DFT results

Compound & System & Method & Remark & Result \\
\hline
Si–Si scission by aqueous HF/H$_3$O⁺ in Si(SiH$_3$)$_2$F-SiH$_3$ (Si cluster model) & 3 further explicit waters, etchant at 1 mol/L, its parts already together, associative path & ωB97M-V/SMD//B3LYP-D4 & this method missed its lab check; in ωB97M-V/SMD it lies below a neighboring minimum, so is no barrier from that side & Gibbs energy of the first transition state relative to the separated reactants (Si-F forms and 2 H transfers, 25 °C) 53.4 kJ/mol \\
aqueous oxidation of the Si-Si bond of Si(OH)-Si at a corner of a ten-atom cage cut from silicon and capped with H, as on a (111) face (a cluster model of silicon) by H2O2 with F⁻ & 3 further explicit waters, etchant at 1 mol/L, its parts already together, multistep oxidation & LC-ωPBE-D3(BJ)/SMD//B3LYP-D4 & this method missed its lab check; in ωB97M-V/SMD it lies below a neighboring minimum, so is no barrier from that side & Gibbs energy of the first transition state relative to the separated reactants (Si-O forms and H transfer, 25 °C) 63.4 kJ/mol \\
aqueous cleavage of the Si-O bond of SiH2(SiH3)-OH (a cluster model of silicon) by F⁻ & 3 further explicit waters, etchant at 1 mol/L, associative path & LC-ωPBE-D3(BJ)/SMD//B3LYP-D4 & this method missed its lab check & Gibbs energy of the first transition state relative to the separated reactants (Si-F forms, 25 °C) 55.8 kJ/mol; Gibbs energy of the product complex relative to the separated reactants (25 °C) 93.5 kJ/mol \\
aqueous oxidation of the Si-Si bond of SiH2-SiH2 in the ring SiH2(SiH2)4 (a cluster model of amorphous silicon) by peracetic acid & 3 further explicit waters, etchant at 1 mol/L, multistep oxidation & r²SCAN-D4/SMD//B3LYP-D4 & this method missed its lab check; in ωB97M-V/SMD it lies below a neighboring minimum, so is no barrier from that side & Gibbs energy of the first transition state relative to the separated reactants (Si-O forms and 3 H transfers, 25 °C) 81.2 kJ/mol \\